| Crystal | Symmetry | Case | Functional | Remark | log₁₀[Φ/(atoms m⁻¹ s⁻¹)] at 100 °C | log₁₀[Φ/(atoms m⁻¹ s⁻¹)] at 400 °C | log₁₀[Φ/(atoms m⁻¹ s⁻¹)] at 800 °C |
|---|---|---|---|---|---|---|---|
| rhenium | P6₃/mmc, hexagonal | Fᵢ diffusion, in the fastest direction, along [001], under 1 bar of F2, as if the solution stayed dilute and no compound formed | r2SCAN + harmonic transition-state theory | not checked against measurements; reaching this path from the most stable site may cost more | -19.4 | -2.9 | 4.8 |